Simulation summary

homogeneous gas-phase protolytic reaction between In(NH2)F2 and NH3 producing In(NH2)2F and HF
functional: ωB97X-D3(BJ)
length of the reacting In–F bond in the first reactant: 1.94 Å
Mayer bond order of the reacting In-F bond in the first reactant: 0.86
Hirshfeld partial charge on the In atom of the first reactant: 0.87 e
d(H–N) of the reacting bond in the second reactant: 1.01 Å
Mayer bond order (MBO) of the reactive H–N bond in the second reactant: 1.00

TS(InF3 + SiH2Cl2 → In(SiHCl2)F2 + HF, gas-phase silylation), on the singlet potential energy surface
functional: ωB97X-D3(BJ)
In-F distance (breaking bond): 2.16 Å
In–F Mayer BO (bond being broken): 0.39
H-Si distance (breaking bond): 1.90 Å
H–Si Mayer BO (bond being broken): 0.42
incipient In–Si bond distance: 2.82 Å
BO_Mayer(In–Si) of the forming bond: 0.35